Simulation summary

* Mg2Hf2Zr (I4/mmm), neutral Zr vacancy, 25-atom cell: r²SCAN density of states within about 0.4 eV of the Fermi level 0.796 states/eV per atom
* magnesium boronitride (Mg₃BN₃) (P4/mmm, no. 123): BEEF-vdW calculated widest gap near the Fermi level 0.375 eV, calculated gap between filled and empty levels 0.375 eV
* AlAu₂Zr (P6₃/mmc, no. 194): GGA-PBEsol volume 18.1 Å³ per atom
* Ag₅Au₄(110) surface (I4/mmm, no. 139), thickness t = 18.3 Å: TASK work function 4.22 eV
* Pd2SeS3 (P21), (100) surface, 11.5 Å film: MS-PBEl electron affinity 4.41 eV
* In₃AuCa₃Ge₂ (P31m, no. 157), neutral gold-on-germanium antisite defect, 27-atom supercell, referenced to the pure elements: r²SCAN formation energy -0.31 eV
* wurtzite beryllium monoxide, substitutional antimony impurity at the beryllium site, 1 of 24 replaced: LDA (remark: doubtful: it includes the strain energy of another functional's geometry) substitution energy 11.17 eV
* Cd₆Sn₂TeSSe₆ (Amm2, no. 38): HSE calculated band gap 0.00 eV
* Rh₅VTi₆ (C2/m, no. 12): HSE density of states within about 0.4 eV of the Fermi level 0.548 states/eV per atom
* Cu₂Mg (P6₃/mmc, no. 194), substitutional manganese impurity at the magnesium site, 1 of 12 replaced: HSE density of states within about 0.4 eV of the Fermi level 0.293 states/eV per atom, spin polarisation near the Fermi level -2.61 %, net spin moment of the cell 4.847 μB, largest spin moment on one atom 4.627 μB
* NbMoB (P21/m): TM density of states within about 0.4 eV of the Fermi level 0.379 states/eV per atom
* inverse trirutile V₂WO₆: GGA-PBEsol net magnetic moment 0.39 μB per atom
* CrTi2MoN4 (P3m1), Fe substituting for Cr, 1 in 4: HSE density of states within about 0.4 eV of the Fermi level 0.250 states/eV per atom, spin polarisation near the Fermi level -0.40 %, net spin moment of the cell 9.194 μB, largest spin moment on one atom 3.521 μB
* Ag2CdSnSSe3 (Cm), Te substituting for Se (site 2 of 2), 1 in 12: r2SCAN+D3(BJ) substitution energy 0.42 eV
* MnFeSi2 (Fm-3m): r²SCAN lattice constant a 5.488 Å
* MgZn7O8 (R3m): TM calculated widest gap near the Fermi level 0.721 eV, calculated gap between filled and empty levels 0.721 eV
* CoMn₃, (0001) thin film, ~8 Å thick: GGA-PBEsol density of states within about 0.2 eV of the Fermi level 1.359 states/eV per atom
* HfSeTe (Cm, no. 8): HSE06+D3(BJ) (remark: doubtful) calculated band gap 0.21 eV
* Pd2Ag7 (P-62m): PET-OMAD-S (machine-learned potential) volume 16.3 Å³ per atom
* Y2FeIrGa4 (Amm2), (110) surface, 8.9 Å film: HISS (remark: not the ground state; doubtful: it includes the strain energy of another functional's geometry) surface energy 1.65 J/m²
* NbHf₄C₂N₃(010) surface (Cm, no. 8), thickness t = 9.0 Å: r2SCAN+D3(BJ) calculated band gap 0.00 eV
* VFe2Sn2Pb (Cmmm): GAM density of states within about 0.4 eV of the Fermi level 0.809 states/eV per atom, spin polarisation near the Fermi level -9.59 %, largest spin moment on one atom 2.606 μB
* BeGePAs (Cc), Si substituting for P, 1 in 8: r2SCAN+D3(BJ) substitution energy 1.82 eV
* η-AuSn4 (Ccce), (010) surface, 11.7 Å film: r2SCAN+D3(BJ)+SOC work function 4.11 eV